formula; symmetry; case; theory; remark; ¹⁷O CQ [MHz]
monoclinic HfO2; P21/c; Mg on Hf's site next to Sc on Hf's site, charge 0, spin 1/2, about C1 symmetry, nucleus: O with 1 O at 1.33 Å, 1 Mg at 2.28 Å and 1 Hf at 2.31 Å, 1.33 Å from the atom with the most spin; DD-PBE0 on HSE06 geometries; the sign means little, as η is near 1; 15.2